Simulation summary

1. Ca3LaIr (C2/m), (11-1) surface, ending in Ca over Ca and CaLa: r2SCAN meta-GGA direction-averaged surface stress (tensile positive) 0.3 N/m